Hf4B2BiS (P-6m2), spin-orbit: if heavy by Ziman's formula (on r²SCAN's electron-phonon coupling, with PBEsol's spin-orbit correction) => relative increase in electron-phonon resistivity with temperature at 300 K in r²SCAN (spin-orbit correction included, if any) 0.384 % per K
NTaZr (P4/nmm, tetragonal) by Ziman's formula (on r²SCAN's electron-phonon coupling, with PBEsol's spin-orbit correction) => relative increase in electron-phonon resistivity with temperature at 300 K in r²SCAN (spin-orbit correction included, if any) 0.410 % per K
B₂Ta₅W₄ (Cmmm, orthorhombic), spin-orbit: if heavy by Ziman's formula (on r²SCAN's electron-phonon coupling, with PBEsol's spin-orbit correction) => relative increase in electron-phonon resistivity with temperature at 300 K in r²SCAN (spin-orbit correction included, if any) 0.371 % per K
HfN₂Sc (P4/mmm, tetragonal) by Ziman's formula (on r²SCAN's electron-phonon coupling, with PBEsol's spin-orbit correction) => relative increase in electron-phonon resistivity with temperature at 300 K in r²SCAN (spin-orbit correction included, if any) 0.471 % per K
HfN₄Sc₃ (Cmmm, orthorhombic), spin-orbit: if heavy by Ziman's formula (on r²SCAN's electron-phonon coupling, with PBEsol's spin-orbit correction) => relative increase in electron-phonon resistivity with temperature at 300 K in r²SCAN (spin-orbit correction included, if any) 0.526 % per K
Hf₇Os₈Sc (Pm3̄m, cubic), spin-orbit: if heavy by Ziman's formula (on r²SCAN's electron-phonon coupling, with PBEsol's spin-orbit correction) => relative increase in electron-phonon resistivity with temperature at 300 K in r²SCAN (spin-orbit correction included, if any) 0.359 % per K
Ag₂H₂Pt (Cmcm, orthorhombic), spin-orbit: if heavy by Ziman's formula (on r²SCAN's electron-phonon coupling, with PBEsol's spin-orbit correction) => relative increase in electron-phonon resistivity with temperature at 300 K in r²SCAN (spin-orbit correction included, if any) 0.386 % per K
Ag₄LuPd₄Sc (Amm2, orthorhombic), spin-orbit: if heavy by Ziman's formula (on r²SCAN's electron-phonon coupling, with PBEsol's spin-orbit correction) => relative increase in electron-phonon resistivity with temperature at 300 K in r²SCAN (spin-orbit correction included, if any) 0.355 % per K
Ga₄HfSiTaZn (Pmm2, orthorhombic), spin-orbit: if heavy by Ziman's formula (on r²SCAN's electron-phonon coupling, with PBEsol's spin-orbit correction) => relative increase in electron-phonon resistivity with temperature at 300 K in r²SCAN (spin-orbit correction included, if any) 0.373 % per K
CuMg₂Pt (Fm3̄m, cubic), spin-orbit: if heavy by Ziman's formula (on r²SCAN's electron-phonon coupling, with PBEsol's spin-orbit correction) => relative increase in electron-phonon resistivity with temperature at 300 K in r²SCAN (spin-orbit correction included, if any) 0.350 % per K
HfZrGa6 (I4mm), spin-orbit: if heavy by Ziman's formula (on r²SCAN's electron-phonon coupling, with PBEsol's spin-orbit correction) => relative increase in electron-phonon resistivity with temperature at 300 K in r²SCAN (spin-orbit correction included, if any) 0.358 % per K
H₆ScTh₂ (Immm, orthorhombic), spin-orbit: if heavy by Ziman's formula (on r²SCAN's electron-phonon coupling, with PBEsol's spin-orbit correction) => relative increase in electron-phonon resistivity with temperature at 300 K in r²SCAN (spin-orbit correction included, if any) 0.414 % per K